Relaxed structures from a DFT study of one CO molecule in amorphous As2Se3

They can include metastable forms, forms that only their symmetry keeps from distorting, and reference structures, such as a clean host or a free molecule. Many lattices were held, and may come from another functional. Learned potentials proposed many of the starting structures, and made any amorphous part.

A cell of the film with one added CO (42 As, 1 C, 1 O and 63 Se atoms), relaxed in r2SCAN+rVV10:
107
Lattice="14.1079 -0.1771 -0.0477 -0.1862 14.6482 0.2747 -0.0532 0.2652 14.6009" pbc="T T T"
As 3.089 11.752 0.28
Se 0.107 5.851 0.732
Se 4.592 9.904 0.72
As 9.548 6.184 0.79
As 10.692 12.636 0.867
Se 2.323 6.677 0.968
Se 8.519 0.717 1.339
As 4.771 1.677 1.446
Se 2.604 0.578 1.481
As 12.34 0.853 1.568
Se 12.455 11.3 1.771
Se 10.242 8.196 1.882
Se 4.146 3.951 2.046
Se 6.229 6.526 1.991
As 0.146 13.158 2.006
Se 8.796 11.62 2.147
Se 5.51 13.245 2.183
Se 1.792 11.408 2.285
As 10.299 1.612 2.804
Se 13.531 2.587 2.773
O 0.711 8.341 2.875
As 6.866 8.542 3.153
As 7.719 13.712 3.193
As 11.786 7.462 3.604
As 7.524 5.252 3.687
Se 10.927 5.233 3.805
C 1.251 8.662 3.83
Se 4.663 9.494 3.818
As 1.06 1.406 4.002
As 4.197 13.408 4.201
Se -0.076 13.817 4.336
Se 4.306 1.207 4.395
Se 3.315 6.58 4.626
Se 10.217 14.479 4.633
As 6.608 1.736 5.108
As 1.912 4.653 5.065
Se 7.393 7.207 5.095
Se 6.097 4.112 5.288
Se 10.694 8.772 5.318
Se 13.638 10.617 5.315
As 12.247 4.473 5.727
Se 0.072 6.097 5.83
Se 5.919 12.864 5.794
As 1.9 10.744 5.98
Se 9.505 2.683 6.124
Se 5.019 9.415 6.118
Se 0.145 1.849 6.23
As 12.813 8.725 6.521
As 3.67 7.502 6.845
As 10.936 0.914 6.878
Se 3.06 4.057 7.063
As 4.626 14.129 7.439
Se 6.377 1.329 7.498
As 2.164 1.839 7.528
Se 11.14 5.745 7.467
Se 1.789 8.93 7.546
As 10.933 11.574 7.523
Se 8.575 10.914 7.617
Se 1.678 12.565 7.594
As 9.75 3.921 8.238
Se 9.113 14.233 8.352
Se 12.033 9.733 8.59
Se 6.454 8.415 8.654
As 8.863 8.804 8.717
As 13.766 4.031 8.933
Se 11.333 2.337 9.082
Se 5.116 12.679 9.31
Se 1.034 6.241 9.428
As 2.846 11.799 9.547
Se 12.741 14.043 9.483
Se 1.174 2.369 9.633
As 10.636 12.822 9.611
Se 6.155 4.394 10.206
Se 3.831 7.293 10.402
Se 9.353 6.109 10.583
Se 6.535 0.762 10.805
Se 1.99 13.744 10.754
Se 8.901 9.78 10.944
As 6.066 8.081 10.979
As 8.573 2.067 11.068
Se 12.803 4.323 11.124
As 13.893 12.632 11.061
As 4.095 5.07 11.329
As 7.64 13.463 11.645
As 0.617 5.926 11.753
Se 5.349 10.222 11.83
Se 9.707 0.172 12.034
As 7.52 5.341 11.98
Se 13.707 7.905 11.99
As 10.029 7.932 12.09
As 13.162 1.282 12.315
Se 1.125 2.501 13.048
Se 8.353 3.368 13.105
Se 13.349 13.602 13.25
As 3.682 9.103 13.261
Se 1.794 10.624 13.302
Se 5.031 5.761 13.465
As 2.552 0.67 13.623
Se 4.586 1.951 13.563
Se 9.966 11.547 13.552
Se 8.293 7.82 13.774
Se 6.568 13.227 13.82
Se 11.399 5.835 14.005
Se 11.73 2.139 14.098
As 12.916 7.721 14.258
As 7.7 11.225 14.49
As 3.063 4.888 14.601

A cell of the film with one added CO (42 As, 1 C, 1 O and 63 Se atoms), relaxed in r2SCAN+rVV10:
107
Lattice="14.1079 -0.1771 -0.0477 -0.1862 14.6482 0.2747 -0.0532 0.2652 14.6009" pbc="T T T"
As 2.971 4.621 0.199
As 3.056 11.585 0.322
Se 4.464 9.641 0.664
As 10.789 12.643 0.708
Se -0.058 5.947 0.807
As 9.638 6.281 0.833
Se 8.555 0.717 1.212
As 12.446 0.82 1.303
Se 2.166 6.601 1.323
Se 2.693 0.482 1.355
As 4.832 1.636 1.421
Se 12.578 11.242 1.4
Se 6.295 6.444 1.882
As 0.28 13.034 1.934
Se 10.519 8.204 1.985
Se 8.919 11.636 2.043
Se 4.152 3.875 2.123
Se 5.617 13.21 2.139
Se 1.844 11.243 2.357
As 10.423 1.626 2.538
Se 13.641 2.454 2.626
As 6.949 8.507 2.954
As 7.858 13.702 3.095
As 7.636 5.246 3.583
Se 4.767 9.477 3.62
As 12.08 7.303 3.675
Se 11.059 5.15 3.775
As 1.139 1.225 3.854
O 13.815 9.792 4.045
As 4.375 13.348 4.208
Se -0.078 13.689 4.246
Se 10.405 14.481 4.345
Se 4.363 1.151 4.381
C 13.037 10.569 4.376
Se 3.191 6.844 4.552
Se 7.518 7.251 4.938
As 6.681 1.785 5.04
As 1.934 4.816 4.976
Se 6.203 4.163 5.203
Se 11.015 8.525 5.511
As 12.244 4.399 5.783
Se 6.15 12.974 5.797
Se 9.625 2.572 5.903
Se 0.035 6.091 5.925
Se 5.261 9.485 5.922
Se 0.255 1.841 6.051
As 1.917 10.268 6.237
As 11.102 0.833 6.659
As 4.236 7.406 6.702
Se 3.124 4.164 6.932
Se 2.456 12.491 7.123
As 12.765 8.353 7.238
Se 6.522 1.517 7.447
As 2.239 1.933 7.381
Se 13.939 10.478 7.357
As 4.833 14.285 7.431
Se 10.937 5.576 7.474
Se 8.392 10.867 7.532
As 10.788 11.187 7.677
Se 9.268 13.958 7.822
Se 2.475 8.65 7.873
As 9.606 3.648 8.105
As 13.555 3.92 8.802
As 8.294 8.829 8.762
Se 5.859 9.161 8.762
Se 11.168 2.058 8.97
Se 11.354 9.222 8.996
Se 0.717 6.16 9.258
Se 12.77 13.788 9.257
Se 1.135 2.388 9.445
As 3.096 11.889 9.38
As 10.569 12.779 9.53
Se 5.225 13.089 9.49
Se 3.55 6.957 10.326
Se 6.137 4.389 10.379
Se 1.974 13.705 10.546
Se 9.218 6.093 10.675
Se 7.025 1.096 10.802
As 5.659 7.997 10.854
Se 12.64 4.174 11.024
Se 8.54 9.79 11.002
As -0.166 12.672 10.99
As 8.991 2.343 11.497
As 4.002 4.863 11.464
As 0.476 5.771 11.606
As 7.96 13.683 11.635
Se 13.728 7.814 11.896
Se 4.91 9.993 11.92
As 9.91 8.017 12.026
As 13.367 1.237 12.092
As 7.423 5.437 12.155
Se 9.925 0.295 12.38
Se 1.367 2.392 12.829
Se 13.472 13.567 13.103
As 3.271 8.898 13.31
Se 1.538 10.595 13.416
Se 9.999 11.561 13.412
As 2.761 0.579 13.49
Se 4.74 1.953 13.54
Se 8.25 3.574 13.48
Se 4.81 5.824 13.54
Se 6.606 13.201 13.64
Se 12.043 2.285 13.871
Se 11.373 5.95 13.897
Se 8.328 7.929 13.856
As 12.905 7.816 14.161
As 7.754 11.265 14.392

A cell of the film (42 As and 63 Se atoms), relaxed in r2SCAN+rVV10:
105
Lattice="14.1079 -0.1771 -0.0477 -0.1862 14.6482 0.2747 -0.0532 0.2652 14.6009" pbc="T T T"
As 3.062 11.664 0.424
Se 4.688 9.9 0.718
As 9.668 6.187 0.798
Se 0.139 6.169 0.91
As 10.64 12.558 0.904
Se 2.373 6.94 1.049
Se 8.517 0.676 1.341
Se 2.556 0.457 1.433
As 4.632 1.746 1.449
As 12.373 0.739 1.493
Se 12.393 11.151 1.738
Se 10.416 8.179 1.9
Se 6.37 6.373 1.975
As 0.15 12.91 2.044
Se 3.894 3.979 2.072
Se 8.708 11.555 2.138
Se 5.469 13.318 2.163
Se 1.671 11.03 2.311
Se 13.554 2.45 2.723
As 10.357 1.527 2.758
As 7.004 8.407 3.106
As 7.685 13.681 3.185
As 12.052 7.415 3.552
As 7.637 5.128 3.695
Se 11.119 5.201 3.697
Se 4.832 9.426 3.796
As 1.047 1.236 3.951
As 4.124 13.438 4.169
Se -0.1 13.651 4.345
Se 4.237 1.222 4.413
Se 3.175 6.748 4.572
Se 10.242 14.409 4.606
As 1.877 4.727 5.003
As 6.561 1.704 5.094
Se 7.533 7.117 5.07
Se 6.098 4.088 5.247
Se 13.922 10.265 5.178
Se 10.947 8.65 5.325
As 12.223 4.444 5.732
Se 5.822 12.858 5.772
Se 0.038 6.082 5.895
As 2.11 10.612 5.997
Se 9.476 2.647 6.065
Se 5.213 9.313 6.091
Se 0.147 1.814 6.156
As 12.989 8.625 6.646
As 10.918 0.882 6.806
As 3.818 7.423 6.807
Se 3.041 4.098 6.987
Se 10.995 5.734 7.378
As 10.975 11.563 7.433
As 4.575 14.134 7.439
Se 6.345 1.317 7.484
As 2.161 1.869 7.451
Se 8.633 10.839 7.539
Se 1.696 12.451 7.551
Se 2.037 8.883 7.661
As 9.704 3.866 8.196
Se 9.098 14.226 8.308
Se 12.125 9.815 8.582
Se 6.547 8.322 8.655
As 8.947 8.761 8.695
As 13.748 4.043 8.899
Se 11.332 2.335 9.032
Se 5.111 12.677 9.293
Se 1.089 6.201 9.438
Se 12.733 14.032 9.438
As 10.633 12.8 9.524
Se 1.152 2.375 9.555
As 2.852 11.784 9.553
Se 6.158 4.383 10.295
Se 3.894 7.31 10.422
Se 9.354 6.05 10.618
Se 1.965 13.776 10.652
Se 6.542 0.786 10.82
Se 8.969 9.748 10.918
As 6.148 8.05 10.99
As 13.892 12.636 11.02
As 8.6 2.058 11.098
Se 12.792 4.319 11.095
As 4.101 5.096 11.392
As 7.617 13.46 11.629
As 0.619 5.892 11.749
Se 5.475 10.216 11.822
Se 13.776 7.904 11.938
Se 9.708 0.128 12.026
As 7.547 5.317 12.058
As 10.083 7.898 12.071
As 13.175 1.271 12.277
Se 1.157 2.469 13
Se 8.386 3.335 13.152
As 3.782 9.122 13.238
Se 1.916 10.671 13.241
Se 13.371 13.598 13.22
Se 5.021 5.783 13.538
Se 9.94 11.538 13.546
As 2.572 0.633 13.56
Se 4.534 2.024 13.573
Se 8.393 7.827 13.8
Se 6.536 13.225 13.802
Se 11.526 5.86 14.015
Se 11.747 2.105 14.067
As 12.906 7.854 14.176
As 7.645 11.203 14.44
As 2.943 5.095 14.629

A cell of the film with one added CO (42 As, 1 C, 1 O and 63 Se atoms), relaxed in r2SCAN+rVV10:
107
Lattice="14.5359 -0.3876 0.4641 -0.3827 14.5631 0.4318 0.491 0.4593 14.5734" pbc="T T T"
Se 4.647 6.037 0.373
As 1.598 10.489 0.492
Se 1.267 1.625 0.699
As 11.545 2.216 0.716
As 2.334 14.267 0.812
As 7.234 1.187 1.136
Se 1.474 8.153 1.153
Se 8.753 12.978 1.443
Se 11.377 6.823 1.535
As 6.492 12.103 1.516
Se 5.833 2.951 2.011
As 5.891 8.655 2.092
As 12.673 8.721 2.331
As 9.147 3.868 2.438
Se 1.935 4.866 2.366
As 12.902 5.121 2.379
Se 3.063 11.139 2.352
Se 7.649 7.08 2.638
Se 10.775 10.21 2.636
Se 5.496 14.02 2.619
As 4.239 5.549 2.699
As 2.158 2.427 2.77
As 12.607 11.826 2.869
Se 8.781 1.528 2.957
Se 6.598 10.577 3.413
Se 11.355 3.634 3.493
Se 4.101 7.841 3.527
Se 11.693 13.881 3.649
As 1.313 10.922 3.994
Se 0.168 2.299 4.111
Se 0.778 13.253 4.471
Se 13.354 8.214 4.589
As 6.937 6.593 4.904
As 1.126 4.141 5.39
As 11.354 7.117 5.393
Se 8.669 5.04 5.547
Se 10.232 0.301 5.74
Se 9.248 11.556 5.726
Se 8.033 8.578 5.76
Se 2.767 10.359 5.849
As 4.897 12.644 5.842
Se 3.249 3.01 5.943
As 12.143 14.005 6.023
Se 6.758 14.204 5.971
Se 12.461 5.081 6.149
Se 1.146 7.18 6.459
As 11.514 11.637 6.495
As 1.186 13.618 6.789
Se 10.095 2.27 6.972
Se 4.546 6.1 7.049
Se 3.487 14.163 7.109
As 7.941 12.707 7.432
Se 5.961 11.251 7.545
Se 11.193 8.156 7.571
As 1.649 11.378 7.697
Se 8.31 5.548 7.809
Se 14.097 9.831 7.805
As 8.801 7.957 7.937
Se 14.649 3.417 8.01
As 13.785 5.684 8.044
Se 5.643 2.428 8.095
As 2.545 6.667 8.314
As 3.324 3.216 8.35
As 5.711 7.386 8.736
Se 11.286 12.199 8.817
Se 3.657 8.768 8.907
Se 1.905 1.284 9.023
As 9.839 1.101 9.069
As 12.801 10.466 9.708
Se 12.116 1.555 9.788
Se 6.293 14.101 9.9
As 7.762 10.925 10.22
As 6.373 1.782 10.299
Se 5.378 5.548 10.255
Se 8.654 2.724 10.378
Se 14.337 11.935 10.912
As 1.787 9.567 10.98
As 0.877 2.194 11.063
Se 14.337 3.971 11.246
Se 9.833 10.157 11.229
Se 8.85 6.512 11.315
As 12.038 3.225 11.507
Se 6.481 9.326 11.567
Se 3.379 11.365 11.575
As 3.832 0.889 11.677
As 7.028 12.798 11.803
Se 2.917 3.148 11.878
Se 12.542 13.061 11.938
O 12.458 6.752 12.022
Se 2.66 7.642 12.075
As 6.621 6.194 12.189
Se 9.124 13.863 12.325
C 11.77 7.566 12.421
As 8.57 8.589 12.575
Se 6.857 3.947 12.968
Se 12.28 1.532 13.191
Se 14.645 9.443 13.258
Se 1.674 14.236 13.31
Se 5.192 0.868 13.695
As 0.883 7.764 13.748
Se 4.08 10.728 13.687
As 12.016 11.699 13.892
As 9.512 12.157 13.983
As 5.053 4.058 14.585
Se 10.208 4.159 14.685
Se 13.822 4.259 14.977
Se 13.065 13.35 15.274

A cell of the film with one added CO (42 As, 1 C, 1 O and 63 Se atoms), relaxed in r2SCAN+rVV10:
107
Lattice="14.5359 -0.3876 0.4641 -0.3827 14.5631 0.4318 0.491 0.4593 14.5734" pbc="T T T"
Se 4.591 5.953 0.41
As 11.514 2.135 0.543
As 1.663 10.492 0.519
Se 1.329 1.637 0.681
As 2.344 14.232 0.846
As 7.259 1.131 1.203
Se 1.54 8.151 1.168
Se 8.722 12.949 1.369
As 6.473 12.046 1.487
Se 11.334 6.727 1.665
Se 5.873 2.913 2.066
As 5.909 8.568 2.077
As 12.681 8.658 2.317
As 12.915 5.023 2.38
Se 3.132 11.112 2.385
As 9.198 3.756 2.509
Se 1.898 4.861 2.506
Se 10.788 10.186 2.467
Se 7.654 6.979 2.62
Se 5.487 13.955 2.63
As 12.546 11.895 2.707
As 2.148 2.409 2.797
As 4.224 5.498 2.752
Se 8.767 1.437 3.07
Se 11.446 3.39 3.391
Se 6.699 10.489 3.351
Se 4.141 7.794 3.562
Se 11.546 13.824 3.678
As 1.329 10.829 3.963
Se 0.117 2.205 4.064
Se 0.629 13.114 4.429
Se 13.31 8.317 4.623
As 6.972 6.458 4.893
As 0.985 4.038 5.432
As 11.332 7.158 5.397
Se 8.734 4.929 5.511
Se 8.053 8.459 5.732
Se 9.279 11.438 5.692
As 4.949 12.469 5.709
Se 2.731 10.3 5.868
Se 6.812 14.022 5.898
Se 3.131 2.963 5.978
As 12.142 13.857 6.028
Se 10.294 0.186 6.092
Se 12.432 5.087 6.061
Se 1.087 7.039 6.503
As 11.531 11.49 6.51
As 1.248 13.64 6.67
Se 3.571 14.162 6.767
Se 4.513 6.084 7.047
Se 10.598 2.284 7.072
As 7.919 12.503 7.409
Se 5.92 11.088 7.491
Se 11.188 8.102 7.611
As 1.685 11.441 7.69
Se 8.335 5.443 7.769
As 8.782 7.854 7.927
Se 14.151 9.862 7.854
Se 14.444 3.26 8.013
As 13.681 5.557 8.049
Se 5.515 2.404 8.095
As 2.519 6.581 8.346
As 3.2 3.147 8.39
As 5.674 7.393 8.723
Se 11.26 12.128 8.809
Se 3.589 8.724 8.914
Se 1.788 1.231 9.081
As 10.499 1.854 9.453
As 12.828 10.495 9.745
Se 6.393 14.051 9.73
Se 11.322 4.079 9.837
As 6.314 1.654 10.231
Se 5.428 5.526 10.217
As 7.761 10.826 10.173
Se 8.438 2.853 10.306
Se 0.331 4.597 10.814
C 13.261 7.487 10.907
Se 14.308 12.051 10.909
As 1.788 9.611 11.005
As 1.005 2.294 11.158
Se 9.815 10.089 11.244
O 12.211 7.292 11.306
Se 8.854 6.505 11.5
Se 6.426 9.297 11.545
Se 3.388 11.392 11.597
As 3.891 0.662 11.674
As 6.997 12.766 11.67
Se 3.211 3.006 11.783
Se 12.448 13.172 11.813
As 12.53 4.147 11.975
Se 2.681 7.687 12.073
As 6.576 6.144 12.228
Se 9.079 13.832 12.226
As 8.489 8.609 12.65
Se 12.24 1.925 12.763
Se 6.752 3.863 12.944
Se 14.652 9.456 13.314
Se 1.64 14.215 13.373
Se 5.235 0.682 13.702
Se 4.127 10.747 13.695
As 0.924 7.779 13.769
As 11.982 11.825 13.782
As 9.46 12.142 13.893
As 5.037 3.979 14.657
Se 10.13 4.075 14.718
Se 13.828 4.178 14.956
Se 12.85 13.553 15.19

A cell of the film with one added CO (42 As, 1 C, 1 O and 63 Se atoms), relaxed in r2SCAN+rVV10:
107
Lattice="14.5359 -0.3876 0.4641 -0.3827 14.5631 0.4318 0.491 0.4593 14.5734" pbc="T T T"
Se 4.641 6.151 0.408
Se 1.399 1.903 0.626
As 1.481 10.525 0.689
As 2.361 14.45 0.859
As 7.25 1.255 1.132
Se 8.754 13.044 1.233
Se 1.574 8.203 1.372
As 6.488 12.172 1.467
Se 11.401 6.834 1.699
Se 5.913 3.066 2.014
As 5.927 8.77 2.109
As 12.982 5.067 2.281
As 9.264 3.821 2.381
As 12.728 8.732 2.484
Se 10.848 10.295 2.538
Se 2.892 11.28 2.542
Se 1.957 5.085 2.616
Se 7.762 7.246 2.588
As 2.221 2.632 2.745
Se 5.583 14.067 2.656
As 4.297 5.675 2.75
As 12.595 12.02 2.849
Se 8.77 1.527 2.991
Se 11.511 3.402 3.236
Se 6.604 10.707 3.409
Se 4.254 7.943 3.65
Se 11.573 14.002 3.669
Se 0.145 2.376 3.917
As 1.156 11.077 4.191
As 6.989 6.486 4.754
Se 13.219 8.389 4.815
Se 1.008 13.417 4.853
Se 8.739 4.88 5.167
As 11.278 7.08 5.463
As 1.114 3.846 5.585
Se 9.298 11.483 5.685
Se 8.043 8.342 5.897
Se 12.432 4.997 5.976
Se 2.511 10.178 5.984
As 12.079 14.11 6.034
Se 10.139 0.172 6.062
Se 2.926 2.314 6.182
As 4.706 12.593 6.205
Se 6.634 14.089 6.184
As 11.568 11.721 6.49
Se 0.972 6.946 6.673
Se 9.981 2.285 7.028
Se 4.376 6.015 7.026
As 1.07 13.424 7.239
Se 5.993 10.95 7.409
As 7.947 12.492 7.434
Se 8.2 5.002 7.452
Se 11.04 7.791 7.761
Se 14.259 3.02 7.936
As 1.378 11.059 7.891
As 8.638 7.353 7.999
Se 3.368 13.598 7.999
As 13.555 5.342 8.066
Se 13.763 9.526 8.07
Se 5.414 2.282 8.213
As 3.098 2.975 8.497
As 2.478 6.53 8.46
As 5.628 7.364 8.583
Se 11.357 12.417 8.761
Se 3.575 8.702 8.95
As 10.279 1.822 9.391
Se 1.649 1.17 9.458
Se 11.291 4.008 9.658
Se 8.444 10.099 9.742
As 12.428 10.499 9.799
Se 6.651 14.105 9.926
Se 5.566 5.584 10.191
As 6.329 1.679 10.353
Se 8.407 2.948 10.409
Se 0.272 4.709 10.727
As 6.315 10.649 10.741
C 13.579 7.309 10.813
O 12.461 7.351 11.038
Se 14.196 11.712 10.968
As 1.8 9.47 11.173
As 0.984 2.503 11.412
Se 8.964 6.667 11.552
As 3.867 0.841 11.688
Se 3.265 3.222 11.75
As 12.429 4.184 11.82
Se 3.152 11.464 11.757
As 9.137 9.08 11.858
As 6.819 12.845 11.95
Se 9.226 12.885 12.007
Se 12.719 13.211 11.997
As 6.649 6.405 12.197
Se 2.931 7.704 12.295
Se 12.201 1.964 12.622
Se 6.858 4.112 12.937
Se 6.995 9.556 12.856
Se 1.632 14.413 13.41
Se 14.646 9.169 13.462
Se 5.237 0.867 13.711
Se 3.962 10.965 13.873
As 12.206 11.826 13.934
As 1.154 7.63 13.971
As 9.661 11.821 14.127
Se 10.144 4.06 14.587
As 5.101 4.176 14.603
Se 13.808 4.326 14.771
As 12.065 2.65 14.993
Se 12.968 13.619 15.308

A cell of the film with one added CO (42 As, 1 C, 1 O and 63 Se atoms), relaxed in r2SCAN+rVV10:
107
Lattice="14.5359 -0.3876 0.4641 -0.3827 14.5631 0.4318 0.491 0.4593 14.5734" pbc="T T T"
Se 4.57 5.959 0.443
As 11.533 2.101 0.505
As 1.538 10.418 0.477
Se 1.282 1.573 0.681
As 2.342 14.201 0.845
As 7.225 1.124 1.245
Se 1.466 8.081 1.15
Se 11.362 6.714 1.613
As 6.381 12.054 1.584
Se 8.66 12.87 1.56
Se 5.883 2.943 2.09
As 5.813 8.576 2.102
As 12.678 8.655 2.31
Se 3.016 11.076 2.315
Se 1.859 4.797 2.408
As 12.915 5.006 2.388
As 9.205 3.753 2.482
Se 7.621 7.031 2.576
Se 10.763 10.133 2.614
Se 5.399 13.993 2.687
As 2.118 2.358 2.784
As 4.162 5.474 2.773
As 12.514 11.862 2.822
Se 8.751 1.449 3.092
Se 11.436 3.38 3.398
Se 6.516 10.486 3.442
Se 4.075 7.763 3.598
Se 11.495 13.816 3.714
As 1.271 10.864 3.974
Se 0.14 2.174 4.145
Se 0.664 13.177 4.428
Se 13.363 8.231 4.581
As 6.983 6.465 4.851
As 11.361 7.114 5.347
As 1.033 4.097 5.365
Se 8.76 4.954 5.472
Se 8.045 8.481 5.68
Se 9.245 11.426 5.672
As 4.89 12.525 5.723
Se 3.238 3.121 5.875
Se 2.714 10.343 5.852
Se 6.795 14.039 5.859
Se 12.466 5.068 6.069
As 12.092 13.892 6.061
Se 10.263 0.241 6.16
Se 1.154 7.106 6.383
As 11.487 11.504 6.511
As 1.213 13.658 6.699
Se 3.537 14.189 6.854
Se 4.591 6.142 7.025
Se 10.585 2.318 7.189
As 7.875 12.502 7.361
Se 11.196 8.1 7.543
Se 5.877 11.11 7.47
Se 8.342 5.486 7.722
As 1.643 11.439 7.689
Se 14.117 9.849 7.816
As 8.796 7.891 7.87
Se 5.635 2.442 7.952
Se 14.597 3.386 8.007
As 13.768 5.653 7.994
As 3.356 3.233 8.296
As 2.549 6.622 8.253
C 13.464 0.35 8.582
As 5.689 7.446 8.744
Se 11.156 11.982 8.84
Se 3.592 8.748 8.908
Se 1.994 1.291 8.968
O 13.073 0.704 9.595
As 10.339 1.998 9.613
Se 7.224 14.437 9.617
As 12.752 10.32 9.726
Se 11.412 4.164 9.848
As 6.432 1.778 10.116
Se 5.396 5.556 10.208
As 7.874 10.882 10.155
Se 8.378 3.216 10.296
Se 0.447 4.601 10.802
As 1.113 2.285 11.049
As 1.686 9.45 10.982
Se 14.167 11.851 11.004
Se 9.796 10.101 11.403
Se 8.757 6.597 11.534
Se 6.379 9.489 11.514
As 7.127 12.957 11.495
Se 3.173 11.331 11.56
As 3.955 0.596 11.684
Se 3.296 2.947 11.778
Se 12.261 12.877 11.949
As 12.647 4.208 11.958
Se 2.713 7.612 12.077
As 6.493 6.155 12.255
Se 9.137 13.809 12.495
Se 12.307 1.97 12.723
As 8.331 8.671 12.714
Se 6.694 3.877 12.973
Se 14.505 9.181 13.246
Se 1.673 14.188 13.345
Se 3.996 10.728 13.636
Se 5.257 0.653 13.736
As 0.937 7.601 13.753
As 11.883 11.602 13.982
As 9.374 12.038 14.101
As 5.001 3.989 14.704
Se 10.149 4.04 14.694
Se 13.851 4.141 14.985
Se 12.854 13.392 15.232

A cell of the film with one added CO (42 As, 1 C, 1 O and 63 Se atoms), relaxed in r2SCAN+rVV10:
107
Lattice="14.5359 -0.3876 0.4641 -0.3827 14.5631 0.4318 0.491 0.4593 14.5734" pbc="T T T"
Se 4.539 6.072 0.353
As 1.528 10.436 0.422
As 11.457 2.256 0.509
Se 1.281 1.699 0.595
As 2.287 14.272 0.831
Se 1.477 8.113 1.119
As 7.214 1.248 1.23
Se 8.672 13.005 1.502
Se 11.376 6.936 1.575
As 6.369 12.188 1.635
Se 5.839 3.046 2.083
As 12.886 5.174 2.315
As 5.492 8.723 2.315
As 12.754 8.804 2.339
Se 2.993 11.123 2.278
Se 1.852 4.891 2.435
As 9.139 3.907 2.46
Se 10.911 10.393 2.513
Se 7.329 7.137 2.621
As 2.095 2.45 2.71
As 4.15 5.577 2.713
Se 5.435 14.128 2.723
As 12.675 12.097 2.8
Se 8.74 1.592 3.076
Se 11.391 3.569 3.337
Se 6.453 10.633 3.531
Se 3.845 7.748 3.789
Se 11.626 13.999 3.765
As 1.282 11 3.985
Se 14.595 1.898 4.441
Se 1.025 13.361 4.527
Se 13.326 8.329 4.632
As 6.863 6.564 4.919
Se 8.622 4.986 5.406
As 11.335 7.161 5.367
As 1.06 3.948 5.452
Se 9.331 11.477 5.63
Se 8.082 8.505 5.68
Se 2.674 10.246 5.825
As 4.811 12.564 5.911
Se 6.769 14.007 5.903
Se 3.017 2.579 6.033
Se 12.405 5.084 6.039
As 12.139 13.98 6.135
Se 10.247 0.183 6.154
Se 1.05 7.019 6.45
As 11.569 11.58 6.52
As 1.203 13.54 6.905
Se 4.401 5.895 7.016
Se 10.338 2.317 7.081
As 7.914 12.449 7.341
Se 5.935 11.011 7.411
Se 3.504 13.865 7.514
Se 11.145 8.114 7.58
Se 8.324 5.436 7.692
As 1.603 11.25 7.714
As 8.752 7.861 7.881
Se 14.042 9.671 7.907
Se 14.399 3.213 7.962
As 13.675 5.532 8.022
Se 5.481 2.306 8.094
As 2.456 6.545 8.308
As 3.157 3.021 8.404
As 5.645 7.214 8.627
Se 3.621 8.642 8.825
Se 11.277 12.137 8.829
Se 1.709 1.154 9.211
As 10.381 1.916 9.477
Se 7.1 14.28 9.627
Se 11.396 4.101 9.735
As 12.763 10.414 9.779
As 7.82 10.824 10.059
As 6.407 1.632 10.199
Se 5.3 5.423 10.193
Se 8.395 3.033 10.305
Se 0.38 4.602 10.807
As 1.751 9.455 10.923
Se 14.344 11.922 10.905
Se 8.8 6.305 11.103
Se 9.806 10.023 11.184
As 1.008 2.298 11.254
Se 6.42 9.225 11.266
Se 3.267 11.321 11.504
As 7.061 12.812 11.515
As 3.922 0.593 11.666
Se 3.27 2.954 11.768
As 12.561 4.257 11.884
Se 12.664 13.257 11.86
Se 2.744 7.61 12.043
As 6.589 6.057 12.103
As 8.458 8.35 12.324
Se 9.153 13.719 12.311
Se 12.158 2.06 12.725
Se 6.707 3.834 12.968
Se 14.579 9.24 13.198
Se 1.655 14.178 13.337
Se 4.001 10.694 13.603
Se 5.218 0.649 13.729
As 0.963 7.636 13.708
C 7.247 10.814 13.94
As 12.22 12.038 13.916
As 9.676 12.18 14.052
O 7.398 9.868 14.575
As 4.988 4.094 14.669
Se 10.06 4.175 14.674
Se 13.765 4.302 14.899
Se 13.025 13.804 15.305
